Computed values

HSE06 predicts that hafnium-site vanadium in monoclinic HfO2 [#14] (N↑ − N↓ equivalent to 2 μB at q = -1 and 3 μB at q = -2) has a transition level above valence band (-1/-2) of 4.65 eV and a transition level below conduction band (-1/-2) of 1.07 eV.